Computed values

rev-vdW-DF2 run on ring-closed CH(SiI)CHCHCHCH adsorbed on the silicon-terminated (110) face of Mo₅Si₃ (remark: a bond is so stretched that an adsorbate may be little more than its pieces) finished: shortest I–Mo bond length between adsorbate and surface = 2.85 Å, d_min(Si_ads-Si_surf) = 2.35 Å, shortest Si–Mo bond length between adsorbate and surface = 2.59 Å, shortest C–Mo bond length between adsorbate and surface = 2.54 Å, shortest C–Si bond length between adsorbate and surface = 1.92 Å, d(Si–C) in the adsorbate = 1.93 Å
rev-vdW-DF2 run on SiHI₂ on CO-covered, Si-terminated Mo₃Si(110) (CO coverage 3.0 nm⁻²), 1.35 nm² surface supercell finished: shortest I–Mo bond length between adsorbate and surface = 2.96 Å, shortest Si–Mo bond length between adsorbate and surface = 2.46 Å, d(I–Si) in the adsorbate = 2.66 Å, d(Si–H) in the adsorbate = 1.51 Å